Calculated properties

Formula; Space group; System; Theory; Remark; Result
polar orthorhombic ZrO2 (space group 29) with cation-site Sc at 12.5% and compensating O vacancies on 3.12% of the O sublattice; -; (001) thin film under -2% epitaxial strain, equal biaxial, one Zr28Sc4O62 SQS supercell, single-domain, Cartesian 1 along the longest lattice vector of the polar cell, 3 along +P with fluorite as the zero of polarization; r2SCAN+rVV10; "not checked against measurements; the polar phase is strongly distorted"; "elastic constant C11 343 GPa; elastic constant C22 422 GPa; elastic constant C33 429 GPa; elastic constant C23 166 GPa; elastic constant C13 96 GPa; elastic constant C12 200 GPa"
copper; Fm-3m; magnesium atoms randomly occupying copper lattice sites, 25.0 defects per 100 lattice sites; r2SCAN on PBEsol geometries; "the lattice partly rebuilt itself on relaxing; a cell changed shape, which a film might not allow"; "rough proportion of the projected density of states (PDOS) at the Fermi energy due to copper 92 %; rough proportion of the projected density of states (PDOS) at the Fermi energy due to magnesium 8 %"
(01-12) surface of α-AlF3 at its hexacoordinate site; -; top Al atom (originally bonded to 6 F) carrying 1 HCOO (the surface has 1 F fewer), surface area of 1.92 nm² per cell; r2SCAN+rVV10; -; "Bader charge on Al 2.65 e; total Bader charge on the ligands -0.84 e; outward atomic displacement of Al -0.11 Å; minimum Al-surface bond length 1.79 Å; no. of Al-surface bonds left 5"
interstitial O near SiO2 on polar GaN faces; -; 5.1 Å into the GaN from interface 2, the N face, (000-1), of GaN against SiO2, bonded to 4 Ga at charge +2, bonded to 3 Ga at charge -2; TASK; "one site in one model; includes a wider rearrangement of the stack; the defect moves or rebonds away from this site; the same calculation in HSE06 missed its lab check"; "(+2/+1) charge transition level above the VBM of GaN 1.28 eV; (+1/0) charge transition level above the VBM of GaN 1.05 eV"
gas-phase Co(acac)2 + CH3OH ⟶ Co(CH3O)(acac) + H(acac); -; Hacac: acetylacetone (enol), acac: acetylacetonate; collision-limit rate theory on ωB97M-V//ωB97X-D3(BJ); "this method missed its lab check on rates; no saddle was found, and the real rate may be far lower"; "upper limit to log₁₀ k at 100 °C (high-pressure limit, k in cm³ molecule⁻¹ s⁻¹) -24.4; upper limit to log₁₀ k at 200 °C (high-pressure limit, k in cm³ molecule⁻¹ s⁻¹) -20.7; upper limit to log₁₀ k at 300 °C (high-pressure limit, k in cm³ molecule⁻¹ s⁻¹) -18.3; upper limit to log₁₀ k at 400 °C (high-pressure limit, k in cm³ molecule⁻¹ s⁻¹) -16.7"
N vacancy in the near-interface region of Si3N4 on polar-face Al0.25Ga0.75N; -; 5.8 Å into the Al0.25Ga0.75N from interface 2, the N face, (000-1), of Al0.25Ga0.75N against Si3N4, total charge +2, reaction: H in the N vacancy → the vacancy + H on a nearby anion; HISS + transition-state theory with a kT/h prefactor; "one path at one site in one model; not checked against measurements"; "log10 of the ZPE-corrected forward rate constant in s⁻¹ at 125 °C -18.7; log10 of the ZPE-corrected forward rate constant in s⁻¹ at 400 °C -5.5"
tungsten disilicide; I4/mmm; interstitial N, N2 partial pressure of 1 bar, provided no compound precipitates; PBEsol on rescaled r2SCAN geometries; not checked against measurements; "log10 of the nitrogen solubility (atoms per host atom) at 100 °C -41.4; log10 of the nitrogen solubility (atoms per host atom) at 400 °C -25.0; log10 of the nitrogen solubility (atoms per host atom) at 800 °C -17.4"
α-cristobalite SiO2(101) slab bearing 4.9 single silanols (≡Si-OH) per square nanometer of surface; -; "band of the Si-O stretch of O bonded to Hf and Si (mixed with the Hf-O stretch of O bonded to Hf and Si; O-C stretch of CH3 bonded to O; one mode per cell) at the reacting site before the step O-Hf(OMe)3* + H2O → O-Hf(OH)(OMe)2* + MeOH (earlier: Hf(OMe)4 monomer binds at O-H and loses OMe as MeOH), in-plane cell area of 1.6 nm²"; r2SCAN+rVV10; not checked against measurements; IR intensity per cell with the field normal to the surface 390 km/mol
tetragonal (P42/nmc) Hf0.5Zr0.5O2 with La on 6.25% of the cation sites, Y on 6.25% of the cation sites and compensating vacancies on 3.12% of the O sites; -; stress-free, one quasi-random Hf14Zr14La2Y2O62 cell; r2SCAN+rVV10; this method missed its lab check; "εr^S (static, mean) 38.2; lowest principal clamped static permittivity ε^S 25.5; intermediate principal value of the clamped static dielectric tensor 42.0; maximum principal value of the clamped static dielectric tensor (constant strain) 47.2"
amorphous In-Ga oxide (In:Ga = 2:1); -; "O atom (bonded to 2 In and 1 Ga; 3.36 Å from the defect) at an O vacancy holding two H (charge 0; as two H on metals; the missing O was bonded to 2 In and 1 Ga; nearest metals Ga at 1.9 Å, In at 2.0 Å, In at 2.1 Å, In at 3.4 Å and In at 3.8 Å)"; r2SCAN; "such values missed their lab check; a learned potential made the glass; the structure isn't a minimum in HSE06; includes a lasting rearrangement of the glass"; "¹⁷O NMR quadrupolar coupling parameter C_Q 4.60 MHz; ηQ 0.49"
Al3N4Y; Cm; Pt dopant on an Al site, ordered alloy, Wyckoff position 2a, coordinated by 4 N at an average distance of 1.95 Å; r2SCAN with HSE06 band edges; such peaks were too low in GaN; emission peak energy for radiative hole capture in charge state -1 1.37 eV
bixbyite indium(III) oxide; -; defect pair of interstitial O and a Zr dopant on an In site, charge -1, on the In site with 6 O at 2.13 to 2.23 Å, atom: O with 1 Zr at 2.02 Å, 3 In at 2.14 to 2.40 Å and 4 O at 2.47 to 2.59 Å, part of the defect; r2SCAN ΔSCF; such values missed their lab check; "change in oxygen 1s binding energy from its perfect-crystal value -1.45 eV; O 1s BE shift due to initial-state effects, relative to the perfect lattice -1.57 eV; core-hole screening component of the oxygen 1s XPS chemical shift vs. the defect-free crystal 0.12 eV"
amorphous gallium zinc oxide with an atomic Ga:Zn ratio of 5:1; -; "O atom (of a hydroxyl; neighbours Ga at 1.99 Å (which has 5 O), Zn at 2.07 Å (5 O), Zn at 2.16 Å (3 O); H at 0.973 Å; 0.97 Å from the defect) at interstitial H (charge -1; as a hydroxyl; nearest metals Zn at 2.5 Å, Ga at 2.5 Å, Zn at 2.6 Å, Ga at 2.8 Å and Ga at 3.0 Å)"; HSE06 on r2SCAN geometries; "such values missed their lab check; a learned potential made the glass; metals trap two of the electrons"; "¹⁷O NMR quadrupolar coupling parameter C_Q -6.28 MHz; ηQ 0.24"
gaseous Ni(dmamp)2; -; name: bis(1-dimethylamino-2-methyl-2-propoxo)nickel; binary-encounter-Bethe (BEB) theory on G0W0 levels//ωB97X-D3(BJ); not checked against measurements; "maximum total electron ionization cross section σ_max 48.5 Å²; E(σ_max) for electron-impact ionization 80 eV"
amorphous Ga-Zn oxide (Ga:Zn = 1:1); -; "Zn atom (neighbours O at 1.87, 1.93, 1.97 and 2.10 Å; nearest metal Zn at 2.85 Å; 2.47 Å from the defect) at an O vacancy (charge +2; the missing O was bonded to 2 Ga and 2 Zn; nearest metals Ga at 2.2 Å, Zn at 2.4 Å, Zn at 2.5 Å, Ga at 2.6 Å and Ga at 3.2 Å)"; HSE06 on r2SCAN geometries; "such values missed their lab check; a learned potential made the glass"; "electric quadrupole interaction constant C_Q(⁶⁷Zn) 24.2 MHz; ηQ 0.81"
monoclinic hafnia; P2_1/c; defect pair of a La dopant on a Hf site and a C dopant on an O site, O site with 3 Hf ligands, mean bond length 2.08 Å, net spin moment 1 μB when the charge is +2 and 2 μB when it is +1, metastable geometry at charge +1; DD-r2SCAN; "it has rearranged away from the named sites; one charge is never the lowest (negative U); such values missed their lab check"; "vertical luminescence energy for conduction-band electron capture, initial defect charge +2 1.06 eV; E_abs for electron photoemission to the conduction band from q = +1 (vertical) 3.24 eV"